DFT results

Formula, System, Method, Remark, Chemical shift ΔE_b of the fluorine 1s binding energy relative to fluorine bonded to fluorine in F2 vapour [eV], Fluorine 1s binding energy shift excluding final-state relaxation (measured from F bonded to one neighbouring F in F2 vapour) [eV], Final-state part of ΔBE(F 1s) vs. F bonded to F in F2(g) [eV]
"fluorinated monoclinic HfO2(001), with 7.6 bridging F per nm²", "F atom (bonded to 3 Hf of the surface) of reacted F2 (split into 2 × F (on Hf)), coverage 0.95 per nm²", r2SCAN ΔSCF on r2SCAN+rVV10 geometries, "not checked against measurements; one of several forms of this termination; the surface is metastable, as it has a lower form; other products may be lower", -5.21, -2.14, -3.07